First-principles data

initially clean Rh(111) after adsorption of 4.0 O atoms per nm², removal of one surface atom as Rh(g), 0.75 nm² cell by RPBE//r2SCAN+rVV10 (remark: not checked against measurements; an upper bound; r2SCAN+rVV10's magnetism here may be an artefact) => ΔE_rem (minimum over sites found, any ligands supplied by the surface) 6.23 eV
initially bare Ag(111), after adsorbing 4.6 F per nm², removal of one surface atom as Ag(g), 0.86 nm² cell by r2SCAN+rVV10 (remark: not checked against measurements; an upper bound) => ΔE_rem (minimum over sites found, any ligands supplied by the surface) 3.67 eV
4H-SiC(0001), with one H on each top Si atom, after replacing 6.1 H per nm² by Br, removal of one surface atom as SiBr4(g), 0.98 nm² cell by rev-vdW-DF2//r2SCAN+rVV10 (remark: not checked against measurements; an upper bound; on the hexagonally stacked one of this polytype's two terraces) => ΔE_rem (minimum over sites found, any ligands supplied by the surface) 8.48 eV
I-adsorbed Ge(100) (θ = 7.8 I/nm², clean starting surface: p(2×2), buckled dimers), removal of one surface atom as GeI3(g), 1.28 nm² cell by HSE06//r2SCAN+rVV10 (remark: not checked against measurements; a rebuilt layer, which a real surface needn't reach; an upper bound) => ΔE_rem (minimum over sites found, any ligands supplied by the surface) 1.26 eV
Br-substituted β-Si3N4(0001) (rearranged, initially clean, 4.0 N replaced per nm², 3 Br per replaced N), removal of one surface atom as SiBr4(g), 1.50 nm² cell by rev-vdW-DF2//r2SCAN+rVV10 (remark: not checked against measurements; a rebuilt layer, which a real surface needn't reach; an upper bound) => ΔE_rem (minimum over sites found, any ligands supplied by the surface) 1.57 eV
initially clean In0.5Ga0.5As(110) after adsorption of 4.1 Cl atoms per nm², removal of one surface atom as InCl3(g), 1.46 nm² cell by RPBE//r2SCAN+rVV10 (remark: not checked against measurements; a rebuilt layer, which a real surface needn't reach; an upper bound; the alloy is an ordered stand-in) => ΔE_rem (minimum over sites found, any ligands supplied by the surface) 1.49 eV
initially bare Si0.5Ge0.5(100), with buckled dimers (p(2×2)), after adsorbing 9.8 O per nm², removal of one surface atom as GeO(g), 1.23 nm² cell by RPBE//r2SCAN+rVV10 (remark: not checked against measurements; a rebuilt layer, which a real surface needn't reach; an upper bound; one random arrangement of the alloy) => ΔE_rem (minimum over sites found, any ligands supplied by the surface) 4.36 eV
AlN(10-10) (one OH per top Al, one H per top N) after HCl adsorption of 8.6 nm⁻², removal of one surface atom as NH3(g), 0.93 nm² cell by HSE06//r2SCAN+rVV10 (remark: not checked against measurements; a rebuilt layer, which a real surface needn't reach; an upper bound; the starting surface has a lower form) => ΔE_rem (minimum over sites found, any ligands supplied by the surface) 1.70 eV